| Compound | Space group | Method | ρ × λ (worst axis) [×10⁻¹⁶ Ω m²] | Spin polarisation of the current [%] |
|---|---|---|---|---|
| Hf2Mn3Ni | #166 | DFT (r2SCAN) | 15.4 | 22 |